DFT results

Calculations on vapor-phase N₂H₄ addition to CrO₂Cl₂ producing CrO(NH₂NH)(OH)Cl₂ with ωB97X-D3(BJ) (remark: spin-contaminated; hybrids probably favor this open-shell state too much) yield a Hirshfeld charge at the Cr center of the product of 0.63 e.